First-principles data

## YCoGe₂(1 0 0) slab (space group Cmcm), t_film = 10.2 Å
HSE06 results
computed band gap: 0.0 eV

## Rh₂Ni₃(0 0 1) slab (space group Immm), t_film = 12.8 Å
HSE12s results
computed band gap: 0.0 eV

## AuAlS₂(0 1 0) slab (space group P2/c), t_film = 3.5 Å
HSE03 results
computed band gap: 2.6 eV

## La₃Ti₂N₆(1 0 1) slab (space group I4/mmm), t_film = 7.7 Å
HISS results
computed band gap: 0.0 eV